[r2SCAN+U] VP2O7 (P21/c): energy above the convex hull = 0.0 meV per atom, density = 2.98 g/cm3
[r2SCAN+rVV10] Tl3Bi3NpSe8 (R-3m): net spin moment = 0.00 μB/atom